Computed values

When the reaction MoF6 → MoF5* + F* at a full inhibitor layer of (dimethylamino)trimethylsilane (bound by SiMe3(NMe2) + H* → SiC3H9* + C2H7N; 2.8 per nm²), less one molecule per cell, on amorphous SiO2 with 4.1 OH/nm² (1.45 nm² periodic slab model) is calculated with r2SCAN+rVV10 (remark: not checked against measurements; an unconfirmed saddle; one patch of a glass that a learned potential made; the slab has a lower form), the TS energy relative to separated reactants is 0.10 eV and the Ea from the adsorbed state is 0.52 eV. We ran rev-vdW-DF2//r2SCAN+rVV10 on the reaction Ru(EtCp)(dmpd) → C14H19Ru* + H* (by C-H scission; Ru(EtCp)(dmpd) = (2,4-dimethylpentadienyl)(ethylcyclopentadienyl)ruthenium) at a full inhibitor layer of 3-hexyne (bound by hexyne → C6H9* + ½ H2; 3.2 per nm²) on bare ruthenium(0001) (1.57 nm² periodic slab model) (remark: not checked against measurements) and found that its TS energy relative to separated reactants is 1.81 eV, its Ea from the adsorbed state is 2.42 eV and its transition-state destabilization by the inhibitor (positive if raised), inhibited minus uninhibited surface at their respective best sites is 2.97 eV.